Computed values

crystal & functional & remark & length of the breaking Ru-C bond in the transition state [Å] & magnitude of the TS imaginary frequency with the slab atoms held fixed [1/cm] & transition-state net Bader charge of the adsorbate [e] & ZPE correction to the forward barrier [eV] \\
\hline
the reaction Ru(CH3)(Cp)* → Ru(CH3)* + (Cp)* on Ru(0001) & rev-vdW-DF2 & DFT didn't follow the whole path & 3.33 & 87 & -0.43 & 0.02 \\